First-principles data

LDA run on rutile-type TiO2 with 1 Er on the Ti sublattice and 1 F on the O sublattice per 8-formula-unit cell, lowest in energy of the arrangements tried, relaxed to σ_ij = 0, Cm space group, indexed on the ideal rutile cell with a ≤ b (remark: not checked against measurements; functionals disagree on how polar it is; undoped rutile TiO2 comes out much too soft; includes local shifts around the defects) finished: average polar displacement of Ti along a = 0.034 Å, site-averaged Ti polar displacement δ_b = 0.034 Å